First-principles data

At the PBEsol on HSE06 geometries level, a Si dangling bond (backed by three Si, a centre of the Pb family) (charge 0; spin moment 1 μB; 1.2 Å into the Si from the interface; nearest its centre are Si at 0.0 Å, Si at 2.4 Å and Si at 2.4 Å) in a stack of model structure 2 for the SiO₂-on-Si(110) system (remark: atoms' shifts narrowly missed their lab check; one small model of the interface) shows a defect-induced Si 2p core-level binding energy shift (initial-state approximation, mean of 2 atoms at 4.0 Å from the defect centre) of -0.02 eV and a defect-induced initial-state O 1s CLS of a single atom at 4.0 Å from the centre of the defect of -0.03 eV.